Simulation summary

Crystal; Space group; Case; Theory; Remark; Highest Γ-point phonon frequency [cm⁻¹]
HfTaGaC; P3̄m1; -; HSE06; without LO-TO splitting; 660
ordered Mg₀.₂₅Cd₀.₇₅O; P4̄3m; -0.75% strain applied along the [110] axis; r2SCAN; without LO-TO splitting; 506